formula	space group	method	result
AgCu2Se2	P-3m1	r²SCAN+rVV10	free-carrier plasma energy without interband screening 3.34 eV; lowest principal unscreened plasma frequency 1.02 eV; lowest-energy plasmon 1.87 eV; width of the transparency window above the plasmon 0.40 eV; solar absorptance α_s (opaque) 57 %; T_vis of a 10 nm film 74 %
Pd3PtAg2	P21/m, monoclinic	r²SCAN	free-carrier plasma energy without interband screening 4.72 eV; lowest principal unscreened plasma frequency 3.70 eV; lowest-energy plasmon 22.50 eV; −ε_1/ε_2 at 633 nm 0.61; solar absorptance α_s (opaque) 31 %; T_vis of a 10 nm film 26 %
ordered BaIn1.5Ga2Al0.5	P-4m2, tetragonal	r²SCAN	free-carrier plasma energy without interband screening 3.93 eV; lowest principal unscreened plasma frequency 2.41 eV; lowest-energy plasmon 11.40 eV; −ε_1/ε_2 at 633 nm 0.00; solar absorptance α_s (opaque) 38 %; T_vis of a 10 nm film 16 %
YbGa	Pm-3m	r²SCAN	free-carrier plasma energy without interband screening 4.66 eV; lowest-energy plasmon 12.59 eV; solar absorptance α_s (opaque) 38 %; T_vis of a 10 nm film 22 %; mean interband ε″ (800–2500 nm) 39